According to r²SCAN with HSE06 band edges, Zr on the Ba site in orthorhombic barium zirconium fluoride (BaZrF6) (Cmme) has a number of unpaired electrons (q = +3) of 1, a number of unpaired electrons (q = +2) of 0.00, a number of unpaired electrons (q = +1) of 1 and a number of unpaired electrons (q = 0) of 2.

At the r²SCAN with HSE06 band edges level, a Mo-site vacancy in tetragonal BaMoO4 shows a number of unpaired electrons (q = +2) of 2, a number of unpaired electrons (q = +1) of 1, a number of unpaired electrons (q = 0) of 2, a number of unpaired electrons (q = -1) of 1, a number of unpaired electrons (q = -2) of 0.00 and a number of unpaired electrons (q = -3) of 1.